Simulation summary

r²SCAN predicts that the bcc Mo(001) / 28.5 O atoms per nm² / bcc Mo(001) junction (listed from the bottom up, close-packed rows parallel) (remark: an idealized interface; a lower structure may exist) has a net Bader charge per area of the O of -32.8 e/nm².